formula & symmetry & case & functional & remark & result \\
\hline
MgTa2C & R-3m & - & DFT-HSE06 & - & enthalpy of formation -0.4 eV/atom \\
trigonal S$_2$Se$_2$SnTi & P$\bar{3}$m1 & at the lattice parameters of TiPtS$_2$Se$_2$ & HSE06+D3(BJ) & - & minimum optical phonon frequency ω$_{min}$ at the Γ point (imaginary modes negative) 52.04 1/cm \\
cubic Cu$_2$InY & Fm$\bar{3}$m & at the lattice parameters of HfCu$_2$In & DFT-HSE06 & - & calculated E$_g$ 0.0 eV \\
cubic Zn$_3$Zr & Pm$\bar{3}$m & - & r2SCAN+SOC & - & enthalpy of formation -0.3 eV/atom \\
YGa2Cu3O6 & C2/m & - & AM05 & - & electron band mass 0.52 m_e \\
orthorhombic Ge$_6$Ta$_2$V & C222 & - & DFT-PBEsol & - & Debye temperature (elastic) 443.6 K \\
tetragonal Cd$_2$MgSe$_5$Zn$_2$ & I$\bar{4}$m2 & - & DFT-r2SCAN & - & electron band mass 0.13 m_e \\
hexagonal Ca$_4$ClIN$_2$ & P$\bar{6}$m2 & - & r2SCAN0 & - & calculated E$_g$ 4.5 eV \\
FeNi3S4 & P-43m & - & r2SCAN+rVV10 & doubtful & density of states within about 0.2 eV of the Fermi energy 0.520 states/eV per atom; spin polarisation in the vicinity of the Fermi level 64.31 %; largest local spin magnetic moment μ$_{spin}$ 2.262 Bohr magnetons \\
tetragonal S$_2$SeTeZn$_4$ & I$\bar{4}$ & +1% isotropic strain within the (100) plane & DFT-r2SCAN & - & atomic volume 23 Å^3/atom \\
rhombohedral titanium ditelluride & R3m & - & r2SCAN+D3(BJ) & - & density of states within about 0.2 eV of the Fermi energy 0.539 states/eV per atom; Fermi velocity averaged over the Fermi surface 2.044 10⁵ m/s \\
MgAgZn2 & I4/mmm & - & PET-MAD-S 1.6 (machine-learned potential) & - & elastic stiffness constant C$_{44}$ 29.99 GPa; isotropic Poisson ratio (VRH) 0.376; v$_L$ (polycrystal) 3.829 km/s; S-wave velocity of the polycrystalline material 1.707 km/s; Debye temperature (elastic) 227.8 K \\
tetragonal GeMg$_2$S$_4$ & I$\bar{4}$2m & - & r2SCAN+rVV10 & - & atomic volume 24 Å^3/atom \\
tetragonal F$_2$Ra$_2$Se & I4/mmm & - & DFT-PBEsol & without LO-TO splitting & top zone-centre optical mode 258 1/cm \\
alpha-tungsten diphosphide & - & - & DFT-r2SCAN & - & enthalpy of formation -0.4 eV/atom \\
monoclinic BrC$_2$KN$_2$ & C2/m & - & TASK & - & electron band mass 2.35 m_e \\
orthorhombic Ag$_3$Pt$_5$ & Cmmm & - & DFT-HSE06 & - & calculated E$_g$ 0.0 eV \\
monoclinic Ag$_2$Al$_2$S$_3$Se & C2 & - & MACE-MPA-0+D3(BJ) (machine-learned potential) & - & atomic volume 22 Å^3/atom \\
orthorhombic GeIrMo & Imma & - & DFT-r2SCAN & - & density 13.44 g/cc; average nearest-neighbor distance 2.496 Å; unit-cell parameter a 4.661 Å; lattice parameter b 5.187 Å; c 7.374 Å; average nearest-neighbor distance at the 11-coordinate Ge site 2.748 Å \\
orthorhombic Al$_2$As$_4$Ga$_3$Sb & Imm2 & - & M06-SX & - & calculated E$_g$ 1.4 eV \\
Ag2CdSnSTe3 & Cm & -3% uniaxial strain along [010], other dimensions held & r2SCANh & - & calculated direct band gap 0.767 eV \\
rhombohedral calcium hafnate & R$\bar{3}$ & - & DFT-r2SCAN & - & total energy with respect to the Imma structure 13.47 meV per atom \\
rhombohedral K$_4$SSe & R$\bar{3}$m & - & PET-OMAD-S+D3(BJ) (machine-learned potential) & - & enthalpy of formation -1.2 eV/atom \\
tetragonal CdNa$_2$S$_4$Sn & I$\bar{4}$ & +3.38% [110]/[001] shear strain & DFT-r2SCAN & - & energy relative to the unstrained structure 1.597 meV per atom; tangential stress 0.568 GPa \\